Calculated properties

formula & symmetry & system & method & distance between the W-W neighbours that the load stretches most (at 17.5% shear strain) [Å] & distance between the W-W neighbours that the load stretches most (at 19.2% shear strain) [Å] & distance between the W-W neighbours that the load stretches most (at 21% shear strain) [Å] \\
\hline
cubic tungsten & Im$\bar{3}$m & shear plane (112), shear direction [$\bar{1}$$\bar{1}$1], constant isotropic confining pressure 8 GPa, all other stresses relaxed, stress and strain zeroed after pressurization & r²SCAN & 3.434 & 3.466 & 3.498 \\